When ScPd5 (P-62m) is calculated with DFT-r2SCAN, the absorption cross section per particle volume (C<sub>abs</sub>/V) for a small sphere immersed in water, 400 to 700 nm is 15 μm²/μm³ and the absorption cross section per particle volume (C<sub>abs</sub>/V) for a small sphere immersed in water, 700 to 1350 nm is 4.9 μm²/μm³.

We ran r²SCAN+rVV10 on Cs<sub>2</sub>Ce<sub>2</sub>S<sub>5</sub> (Cmce) and found that its minimum Ce–S interatomic distance is 2.70 Å and its minimum Cs–S interatomic distance is 3.46 Å.

We ran DFT-r2SCAN on PTeO<sub>5</sub> (Pnma) and found that its plasma energy ħω_p is 2.49 eV, its r.m.s. Fermi speed is 5.95 ×10⁵ m/s, its electrical resistivity times electron MFP is 48.5 ×10⁻¹⁶ Ω m², its minimum unscreened plasma frequency is 0.36 eV, its largest principal plasma frequency is 3.80 eV and its ρλ product along the best axis is 21.8 ×10⁻¹⁶ Ω m².

We ran DFT-r2SCAN on MnZn<sub>6</sub> (Fm-3m) and found that its Mn-site V<sub>zz</sub> is 0.31 ×10²¹ V/m², its quadrupole asymmetry parameter for manganese is 0.00, its Mn quadrupolar coupling magnitude is 2.43 MHz, its highest ν<sub>NQR</sub>(Mn) is 0.730 MHz, its Zn-site V<sub>zz</sub> is -7.21 ×10²¹ V/m² and its quadrupole asymmetry parameter for zinc is 0.31.